First-principles data

Crystal, Symmetry, Method, Remark, Mean electron mass [m_e]
rock-salt NaBr, Fm-3m, DFT-r2SCAN, -, 0.33
Ca4O4BrCl3, Cm, r²SCAN+D3(BJ), doubtful, 1.32
TlIn3Br4, No. 65, rev-vdW-DF2, doubtful, 0.28
Be2ZnCdS4, No. 6, DFT-r2SCAN, -, 0.35
BaSrTiTe4, No. 11, TASK, -, 1.64
PbSnSTe, No. 12, HISS, doubtful, 0.13
RbAsTe2, R3m, DFT-PBEsol, -, 0.11
RbNaCdSnCl6, No. 146, DFT-r2SCAN, -, 0.53
Ca4SOF4, No. 12, DFT-r2SCAN, doubtful, 0.54
YCuS2, No. 113, DFT-HSE06, -, 0.41
ScY2AlN4, No. 166, OFR2, -, 0.27
AlGa3SnAs2Se, Cm, DFT-r2SCAN, -, 0.07
Cd2Al3InO8, No. 166, DFT-HSE06, -, 0.31
CdSiTeO6, No. 149, BEEF-vdW, -, 0.31
PtMnS4, P2/m, r²SCAN+rVV10, not the ground state; doubtful: the gap is so narrow that the bands may be inverted, 0.39
MgAg2GeO4, No. 82, TASK, -, 0.36